Calculated properties

monoclinic UCr$_{2}$Rb$_{2}$S$_{6}$ (C2/m, No. 12) by r²SCAN+rVV10 → nearest-neighbour Cr–S distance 2.45 Å, nearest-neighbour U–S distance 2.68 Å, nearest-neighbour Rb–S distance 3.23 Å
tetragonal AgCuSrSb$_{2}$ (I-4m2, No. 119) by r²SCAN+rVV10 → Sb 5p electron count per atom (filled states) 4.2, band center ε_5p − E$_{F}$ of occupied Sb states -3.42 eV
rhombohedral GaCo$_{8}$Y$_{3}$ (R3m, No. 160) by r2SCAN meta-GGA → Y 4d electron count per atom (filled states) 2.4, band center ε_4d − E$_{F}$ of occupied Y states -2.54 eV, Co 3d electron count per atom (filled states) 7.8, band center ε_3d − E$_{F}$ of occupied Co states -2.45 eV, Ga 4s electron count per atom (filled states) 1.3, band center ε_4s − E$_{F}$ of occupied Ga states -6.85 eV
Au8Ga (I4/mmm) by r2SCAN meta-GGA → optical reflectivity R at 450 nm 47 %, optical reflectivity R at 550 nm 63 %, optical reflectivity R at 633 nm 82 %, optical reflectivity R at 650 nm 83 %
tetragonal NiCa$_{2}$O$_{4}$ (I4/mmm, No. 139) by r²SCAN+U → magnetic moment 0.00 μ_B/atom
trigonal SnUCl$_{6}$ (P-31c, No. 163) by r²SCAN+U → magnitude of m$_{s}$(U) with SOC 1.78 Bohr magnetons, total spin moment (SOC included) 1.90 μB per formula unit
hexagonal Sn$_{2}$Zn$_{3}$PtRh (P6$_{3}$/mmc, No. 194) by r2SCAN meta-GGA → rhodium 4d density of states at the Fermi energy per eV per rhodium atom 0.43, platinum 5d density of states at the Fermi energy per eV per platinum atom 0.19, zinc 3d density of states at the Fermi energy per eV per zinc atom 0.009, tin 5s density of states at the Fermi energy per eV per tin atom 0.064, tin 5p density of states at the Fermi energy per eV per tin atom 0.43
orthorhombic NbMgB$_{4}$ (Immm, No. 71) by r2SCAN meta-GGA → optical reflectivity R at 450 nm 44 %, optical reflectivity R at 550 nm 49 %, optical reflectivity R at 633 nm 50 %, optical reflectivity R at 650 nm 51 %
V12CuGe3 (Pmmm) by r2SCAN meta-GGA → formation energy per atom -0.27 eV/atom
monoclinic Nb$_{2}$RaCs$_{2}$O$_{7}$ (C2/m, No. 12) by r2SCAN meta-GGA → calculated smallest direct gap 3.03 eV, bandgap calculated with spin–orbit coupling (SOC) 2.64 eV
tetragonal NiYSrO$_{4}$ (I4mm, No. 107) by r²SCAN+U → hyperbolic window width 0.22 eV, interband ε$_{2}$ averaged over 800–2500 nm 4.2
orthorhombic Al$_{3}$Ir$_{2}$NiZr$_{2}$Hf (Amm2, No. 38) by r2SCAN meta-GGA → interband part of Im ε(ω) at a photon energy of 3 eV 17, interband part of Im ε(ω) at a photon energy of 5 eV 10
monoclinic PtIrRh$_{2}$La$_{8}$ (P2/m, No. 10) by r2SCAN meta-GGA → mean Bader charge on lanthanum atoms 1.10 e, mean Bader charge on rhodium atoms -2.12 e, mean Bader charge on iridium atoms -2.33 e, mean Bader charge on platinum atoms -2.19 e
ScFeRhSi2 (I-4m2, no. 119) by r2SCAN meta-GGA → V$_{zz}$(Rh) 4.00 ×10²¹ V/m², electric field gradient asymmetry η at the rhodium nucleus 0.15, V$_{zz}$(Si) 0.81 ×10²¹ V/m², electric field gradient asymmetry η at the silicon nucleus 0.79
CsFe2SnCl8 (C2/m) by r²SCAN+U+rVV10 → V$_{zz}$(Cs) -7.38 ×10²¹ V/m², electric field gradient asymmetry η at the cesium nucleus 0.15, magnitude of the Cs quadrupole coupling constant 0.612 MHz, highest pure quadrupole resonance frequency of cesium 0.131 MHz, V$_{zz}$(Fe) 9.76 ×10²¹ V/m², electric field gradient asymmetry η at the iron nucleus 0.22
cubic Be$_{13}$Ca (Fm-3c, No. 226) by r2SCAN meta-GGA → CIELAB lightness 80, CIELAB a* -4, CIE 1976 b* coordinate 7, C* 8